Q: What does r2SCAN molecular dynamics give for one impact of a neutral 25 eV Ar atom on bare MgO(100) (incident along the normal, aimed at a point 0.1 Å from the highest Mg atom, on a line that passes 0.10 Å from Mg at the top and 0.09 Å from O 2.1 Å below the top, slab at 0 K) (remark: not checked against measurements; one trajectory, not a mean)?
A: The number of target bonds broken and not re-formed is 0.00.

Task: estimate the r2SCAN molecular dynamics result for one impact of a neutral 50 eV Ar atom on reorganized amorphous Si3N4 network with fluorine and NH present (incident at 55° from the normal, on a line that passes 0.90 Å from H 0.7 Å above the top and 0.89 Å from N at the top, slab at 0 K) (remark: not checked against measurements; one trajectory, not a mean; a learned potential made the glass).
Answer: number of lost slab bonds between the atoms that remain, after relaxing 0.00

Q: What does r2SCAN molecular dynamics give for one impact of a neutral 25 eV Ar atom on clean (100) surface of TiN (normal incidence, impact line 0.63 Å from a top N atom and 1.49 Å from a Ti atom 0.2 Å below the top, slab at 0 K) (remark: not checked against measurements; one trajectory, not a mean)?
A: The number of target bonds broken and not re-formed is 0.00.

Task: estimate the r2SCAN molecular dynamics result for one impact of a neutral 5 eV F atom on clean W(110) (normal incidence, impact line 0.87 Å from a top W atom and 0.84 Å from another W atom 2.1 Å below the top, slab at 0 K) (remark: not checked against measurements; one trajectory, not a mean).
Answer: number of target bonds broken and not re-formed 0.00